ZrZn2Si [P4/mmm] by r2SCAN -> absorption of a small sphere in water (400 to 700 nm) 11 μm²/μm³, absorption of a small sphere in water (700 to 1350 nm) 7.5 μm²/μm³